Compound; Case; Theory; Remark; Result
HfO₂ (amorphous, 6.7 surface OH per nm²); F atom (bonded to Mo, and to Hf of the surface) of intact adsorbed MoF6, areal coverage of 0.84 per square nanometer; HSE06 ΔSCF on r2SCAN+rVV10 geometries; "its lab check passed, but had no case like this; one small patch, and a learned potential made the glass; partly dissociated, with a bond stretched by over 18%; a bond of the surface opens"; core-level F 1s binding energy (from the vacuum level of the adsorbate-free surface, calibrated to one measured line) 689.08 eV
Si(100)-(2×1), with one F on each dimer atom; "surface F atom (bonded to Al of the adsorbate; 0.7 Å below the adsorbate-free surface's top heavy atom) beside reacted AlCl3 (split into AlCl2F (with F from the slab, on F) and Cl (on Si)), coverage 0.85 per nm²"; r2SCAN ΔSCF on r2SCAN+rVV10 geometries; "its lab check passed, but had no case like this; other products may be lower"; core-level F 1s binding energy (from the vacuum level of the adsorbate-free surface, calibrated to one measured line) 691.11 eV
F-terminated amorphous SiO₂ (4.1 F nm⁻²); "surface F atom (bonded to Si; 0.2 Å below the surface's top heavy atom; one of 6 alike)"; PBEsol ΔSCF on r2SCAN+rVV10 geometries; "its lab check passed, but had no case like this; one small patch, and a learned potential made the glass; the surface is metastable, as it has a lower form"; core-level F 1s binding energy (from the vacuum level, calibrated to one measured line) 693.14 eV
clean C54 TiSi₂(001) surface; "F atom (bonded to W; F-W 1.90 Å) of intact adsorbed WF6, areal coverage of 0.64 per square nanometer"; PBEsol ΔSCF on r2SCAN+rVV10 geometries; "its lab check passed, but had no case like this; the thin slab distorts; the surface is metastable, as it has a lower form; at best metastable, as a reacted form is lower"; core-level F 1s binding energy (from the Fermi level, calibrated to one measured line) 683.02 eV
β-Si₃N₄(0001) slab terminated by 6.0 NH₂ and 6.0 NH per square nanometer of surface; "F atom (in F4H3MoN2; bonded to Mo; accepting 2 H bonds from N; one of 3 alike) of the adsorbed product of the step N-MoF5* + N2H4 → N-MoF4(NHNH2)* + HF (earlier: MoF6 binds at N-H and loses F as HF), areal coverage of 0.67 per square nanometer"; PBEsol ΔSCF on r2SCAN+rVV10 geometries; "its lab check passed, but had no case like this; the product may have lower forms"; core-level F 1s binding energy (from the vacuum level of the adsorbate-free surface, calibrated to one measured line) 687.40 eV
Al₂O₃ (amorphous, 7.2 surface OH per nm²); "F atom (in C2F3O2; bonded to C; one of 3 alike) of reacted CF3COOH (split into C2F3O2 (on Al) and H (on O)), areal coverage of 0.90 per square nanometer"; HSE06 ΔSCF on r2SCAN+rVV10 geometries; "its lab check passed, but had no case like this; one small patch, and a learned potential made the glass; the surface is metastable, as it has a lower form; other products may be lower"; core-level F 1s binding energy (from the vacuum level of the adsorbate-free surface, calibrated to one measured line) 693.58 eV
bare Ir(111); "F atom (bonded to Mo, and to Ir of the surface; one of 3 alike) of intact adsorbed MoF6, coverage 0.98 per nm²"; r2SCAN ΔSCF on r2SCAN+rVV10 geometries; "its lab check passed, but had no case like this; partly dissociated, with a bond stretched by over 18%"; core-level F 1s binding energy (from the Fermi level, calibrated to one measured line) 682.97 eV
clean Mo(110); "F atom (bonded to C; one of 3 alike) of intact adsorbed CF3COOH, areal coverage of 0.89 per square nanometer"; PBEsol ΔSCF on r2SCAN+rVV10 geometries; its lab check passed, but had no case like this; core-level F 1s binding energy (from the Fermi level, calibrated to one measured line) 687.61 eV
Ru(0001) slab with an ordered (2×2) overlayer of O adatoms in threefold hcp positions (¼ monolayer); "F atom (in F3S, which has no bond to the surface; bonded to S; one of 3 alike) of reacted SF6 (split into F3S (with no bond to the surface) and 3 × F (on Ru)), areal coverage of 0.99 per square nanometer"; RPBE ΔSCF on r2SCAN+rVV10 geometries; "its lab check passed, but had no case like this; other products may be lower; a charge-transfer final state, so the main line may lie higher"; core-level F 1s binding energy (from the Fermi level, calibrated to one measured line) 686.91 eV
a-Al₂O₃-coated a-SiO₂; "added F atom (bonded to 1 Si at 1.63 Å and 1 Al at 2.02 Å with an angle of 121°; 0.3 Å into the amorphous Al2O3 from the interface) at an O vacancy with added F (charge +1; 0.3 Å into the amorphous Al2O3 from the interface) in a stack"; HSE06 ΔSCF; "atoms' shifts narrowly missed their lab check; one small model of the interface; includes a wider rearrangement of the stack"; core-level F 1s binding energy (from the valence band maximum of amorphous Al2O3, calibrated to one measured line) 685.58 eV